## SiClF3 on a NiSi(010) surface terminated by both Ni and Si atoms (indexed with b < a < c)
rev-vdW-DF2 results
intramolecular F–Si bond length of the adsorbed species: 1.58 Å
intramolecular Si–Cl bond length of the adsorbed species: 2.02 Å

## electron-impact dissociative attachment of FeCl(CO)4 gas forming Fe(CO)4 and Cl⁻
r²SCAN-D4//ωB97X-D3(BJ) results
remark: not checked against measurements; a ground state's spin is unsure
thermodynamic threshold energy at 0 K: -0.50 eV

## Re at the symmetric Σ17 [001] tilt grain boundary with (530) boundary plane in bcc Mo, substituting for Mo 3.0 Å from the boundary plane, one solute atom per 0.87 nm²
r2SCAN results
remark: this method missed its lab check
segregation energy relative to a substitutional site in bulk Mo (negative = favorable segregation): -0.06 eV

## bare Ru(0001), reaction SiMe2(NMe2)2 → C6H17N2Si* + H* (by C-H scission; SiMe2(NMe2)2 = bis(dimethylamino)dimethylsilane), 1.01 nm² cell
optB88-vdW//r²SCAN+rVV10 results
remark: not checked against measurements
energy of the adsorbed products relative to the separated reactants, with surface annealing: -2.15 eV

## an O vacancy in amorphous Ga-Zn oxide (Ga:Zn = 5:1), 174-atom sample no. 1
DD-PBE0 results
remark: a learned potential made the glass; not checked against measurements; corrected for the glass's own relaxation
trap depth below EC of the (+2/0) level, with the energetically preferred site taken for each charge: 0.74 eV

## bare Si(100), with buckled dimers (p(2×2)), one impact of a neutral 50 eV Ar atom, incident at 30° from the normal, on a line that passes 0.40 Å from Si 0.7 Å below the top and 1.33 Å from Si 1.4 Å below the top, slab at 0 K, depths below the host's highest atom, negative above it
r²SCAN molecular dynamics results
remark: one trajectory, not a mean
kinetic energy carried by the projectile 0.8 fs into the trajectory: 50.00 eV
kinetic energy carried by the projectile 5 fs into the trajectory: 49.99 eV
kinetic energy carried by the projectile 9.2 fs into the trajectory: 49.92 eV
kinetic energy carried by the projectile 13.4 fs into the trajectory: 49.45 eV
kinetic energy carried by the projectile 17.6 fs into the trajectory: 47.24 eV
kinetic energy carried by the projectile 22.2 fs into the trajectory: 30.17 eV

## gas-phase ligand exchange between Co(CH2CHCH2)(CO)3 and Si2H6 to form CoH(CO)3 and CH2CHCH2SiH2SiH3
ωB97X-D3(BJ) results
internuclear separation of the reacting Co–C bond in the first reactant: 1.99 Å
first-reactant Mayer bond order for the Co–C bond that undergoes reaction: 1.93
q_Hirshfeld(Co) in the first reactant: -0.02 e
separation between the Si and H atoms of the second reactant's reacting bond: 1.49 Å
Si-H Mayer BO (reacting bond, reactant 2): 0.95
Hirshfeld charge of the reacting Si atom in the second reactant: 0.2 e

## monoclinic HfO2 (space group P21/c), Br on O's site, on the O site with 3 Hf neighbours at a mean 2.08 Å, net spin 1 μB at charge +2 and 0 μB at charge +1
HSE06 results
remark: it has rearranged away from the named sites; one charge is never the lowest (negative U)
(2+/+) charge transition level above the VBM: 0.66 eV
(2+/+) charge transition level below the CBM: 5.06 eV

## HfZrO4 (space group Pc), Ti on Hf's site, polar orthorhombic phase, Hf and Zr in alternate (001) planes, charge -1, spin 1/2, about C1 symmetry, nucleus: O with 2 Zr at 2.12 to 2.24 Å, 1 Ti at 2.14 Å and 1 Hf at 2.21 Å, 2.14 Å from the atom with the most spin
r²SCAN on HSE06 geometries results
eQV_zz/h at the ¹⁷O nucleus: -0.74 MHz
Voronoi spin population of the atom: 0.015 electrons

## tetragonal (P42/nmc) ZrO2 with Ge on 12.5% of the cation sites, stress-free, one quasi-random Zr28Ge4O64 cell
r²SCAN+rVV10 results
remark: the tetragonal cell is distorted, and is tetragonal only on average
mean qB(Ge): 2.52 e
mean qB(Zr): 2.70 e
mean qB(O): -1.34 e

## aqueous half-reaction [CuO(H2O)4]⁺ + e⁻ ⇌ [Cu(OH)2(H2O)3]
LC-ωPBE-D3(BJ)/SMD//B3LYP-D4 with no outer waters and a literature proton hydration energy results
remark: the same calculation in ωB97M-V/SMD missed its lab check; the method's mean absolute error on like measurements is 0.44 V
standard potential E° vs. SHE: 1.77 V

## gaseous Co(MeCp)2, name: bis(methylcyclopentadienyl)cobalt
ωB97M-V//ωB97X-D3(BJ) results
remark: not checked against measurements
vertical electron affinity: 0.19 eV
adiabatic electron affinity Eea: 0.75 eV
first VDE of the corresponding monoanion: 0.85 eV

## α-cristobalite SiO2(101) slab with single (Q3) silanols at a coverage of 4.9 nm⁻², C atom (in CH3O3S; bonded to 3 H and S) of the adsorbed product of the step OH* + MeSO3H → O3SMe* + H2O, coverage 0.61 per nm²
PBEsol ΔSCF on r²SCAN+rVV10 geometries results
remark: not checked against measurements; the product may have lower forms
C 1s core-electron binding energy shift (ΔCEBE) from C attached to 3 H and one S in gaseous MsOH: -0.38 eV

## Si(001)/SiO2 interface, model 2, Si dangling bond (backed by three Si, a centre of the Pb family) near the interface, 1.2 Å into the Si from interface 2, total charge 0, reaction: Si-H + HF → Si-F + H2
HISS results
remark: one path at one site in one model; the products have a lower arrangement; not checked against measurements
energy difference between final and initial states, E_f − Ei: -0.27 eV

## an extra F atom in amorphous Ta2N, in one cell, at the highest saddle of the easiest endless path, with nearby atoms Ta 2.03, Ta 2.08, Ta 2.27, N 2.31 Å away, without zero-point energy
PBEsol on rescaled r²SCAN geometries results
remark: not checked against measurements; a cell of the glass isn't fully settled; a most stable site has a host atom moved to another place, and a lower one may have been missed; for H in metallic glasses such barriers are mostly above the measured ones; a learned potential made the glass
activation barrier for diffusion: 3.38 eV

## reaction Co(EtCp)2* → Co(cyclo[C(CHCH3)CHCHCHCH])(EtCp)* + H* on Al/Co-terminated CoAl(110) precovered with 1.9 CH3CH(CH2)CH3 per nm², 1.6 nm² cell
rev-vdW-DF2 results
remark: the program warned about an electronic state
C-H bond length in the transition state (breaking bond): 1.55 Å
magnitude of the imaginary vibrational wavenumber at the saddle point, slab kept rigid: 972 cm^-1
net QTAIM charge on the adsorbate in the transition state: -0.45 e
zero-point energy contribution to the forward activation barrier: -0.15 eV

## interstitial O at the Σ27 35.4° asymmetric GB (1 -4 1)/(-11 -4 5) in fcc Cu, site ranked 83 of 91 from the most stable by a learned potential, 1.23 solute atoms per nm²
r²SCAN + Landauer transport results
remark: this method missed its lab check on pure metals' clean boundaries
RA_doped − RA_clean: 0.129 fΩ m²
RA product: 0.296 fΩ m²
average electron reflection coefficient: 25.1 %
conductance per area from the Landauer formula: 0.8472 ×10¹⁵ S/m²

## cubic BAs (space group F-43m), interstitial Ni, neutral, 1e20 defects/cm³
r²SCAN + T-matrix and Boltzmann transport results
remark: this method missed its lab check; rough, as an atom is too loosely held to be harmonic
mode-averaged phonon-defect scattering rate at 1.5 THz with only the interatomic force constants (IFCs) perturbed: 0.81 ns⁻¹
mode-averaged phonon-defect scattering rate at 2 THz with only the interatomic force constants (IFCs) perturbed: 3.2 ns⁻¹
mode-averaged phonon-defect scattering rate at 3 THz with only the interatomic force constants (IFCs) perturbed: 42 ns⁻¹
mode-averaged phonon-defect scattering rate at 4 THz with only the interatomic force constants (IFCs) perturbed: 130 ns⁻¹
mode-averaged phonon-defect scattering rate at 6 THz with only the interatomic force constants (IFCs) perturbed: 47 ns⁻¹
mode-averaged phonon-defect scattering rate at 8 THz with only the interatomic force constants (IFCs) perturbed: 68 ns⁻¹

## amorphous SiO_x network with stoichiometry x = 1.75 (represented by Si40O70), reaction Si-O + NH3 → Si-NH2 + H-O of one molecule with one Si-O bond, at one 1.63 Å bond picked for a low transition state, with the attacked Si bonded to 4 O, and the leaving O to 2 Si at an angle of 140° to the bond
r²SCAN on r²SCAN+rVV10 geometries results
remark: not checked against measurements; the glass is a bond-switching model
insertion energy of the intact molecule from the gas phase to a site beside the bond in the empty glass: -0.40 eV

## bare Si0.5Ge0.5(100), with buckled dimers (p(2×2))
HSE06//r²SCAN+rVV10 results
remark: one random arrangement of the alloy; a thin slab's edges, which may be those of its other face
VBM energy with respect to the vacuum level: -5.41 eV
energy of the bottom of the conduction band, with the vacuum level as zero: -4.60 eV

## reaction 49/6 NiAl(s) + Ni(tmeda)Cl2(g) → 11/6 Ni5Al3(s) + 2/3 AlCl3(s) + 2 AlN(s) + 2 C(s) + 4 CH4(g), tmeda: tetramethylethylenediamine
r²SCAN+rVV10//rev-vdW-DF2 results
remark: this method missed its lab check, putting depositions too far uphill
reaction energy from total electronic energies: -7.66 eV
ΔrG at 200 °C, pi = 1 bar for every gas: -9.73 eV
ΔrG at 300 °C, pi = 1 bar for every gas: -10.08 eV
ΔrG at 400 °C, pi = 1 bar for every gas: -10.42 eV

## gas-phase dissociative ionization e⁻ + NHSiMe3 → (CH3)3SiN + H⁺ + 2 e⁻, parent molecule: trimethylsilylaminyl radical
r²SCAN-D4//ωB97X-D3(BJ) results
remark: not checked against measurements
thermodynamic threshold energy at 0 K: 17.67 eV

## rock-salt-structured MgO with Mg-site Be substitution (2 in 16 f.u.), one quasi-random cell, (111) film at 0% biaxial strain, space group Cm, pseudocubic axes a ≤ b ≤ c
LDA results
remark: the same calculation in r2SCAN+rVV10 missed its lab check; r2SCAN+rVV10 missed a lab check of how strain shifts anatase's soft mode
ω_soft (E ∥ a): 449 cm^-1
soft-mode frequency along the b axis: 449 cm^-1
soft-mode frequency ωs in the c direction: 403 cm^-1
soft-mode share of the a-axis lattice permittivity: 0.10
soft-mode fraction of the ionic dielectric tensor component ε_ion,bb: 0.10
soft-mode dielectric strength normalised to the sum over all polar phonons (E ∥ c): 0.19

## a single Ru adatom on one layer of pseudomorphic Ta on W(110)
transition-state theory on RPBE with r²SCAN+rVV10's prefactor results
remark: not checked against measurements; the added element's arrangement is assumed
site-to-site jump frequency per path along the easiest direction at 25 °C: 3.1 s⁻¹
site-to-site jump frequency per path along the easiest direction at 100 °C: 720 s⁻¹
site-to-site jump frequency per path along the easiest direction at 250 °C: 360000 s⁻¹
site-to-site jump frequency per path along the easiest direction at 400 °C: 1.1e+07 s⁻¹